Calculated properties

| compound | space group | method | magnetization M [μB per atom] |
|---|---|---|---|
| magnesium ditelluride | P-421m, No. 113 | rev-vdW-DF2 | 0.00 |
| CsTaN2 | I-42d, No. 122 | HSEsol | 0.00 |
| LiCaAgC4 | P1, No. 1 | DFT (r2SCAN) | 0.00 |
| silver(II) fluoride | Cmce, No. 64 | DFT (r2SCAN) | 0.00 |
| SrHgCdF6 | Imm2, No. 44 | r²SCAN+rVV10 | 0.00 |
| Ca5Au4 | P21/c, No. 14 | DFT (r2SCAN) | 0.00 |
| NaTl3Be2F8 | P-3m1, No. 164 | r²SCAN+rVV10 | 0.00 |
| calcium arsenide | P-4m2, No. 115 | r²SCAN+rVV10 | 0.00 |